[revPBE] Nb4SiCN2 [No. 139]: volume = 13 Å³ per atom
[PET-OMat-S (machine-learned potential)] W2CaBaO8 [No. 82]: volume = 16 Å³ per atom